compound	space group	functional	bulk elastic modulus [GPa]
As1 Ge16 Ni47	#139	DFT (r2SCAN)	210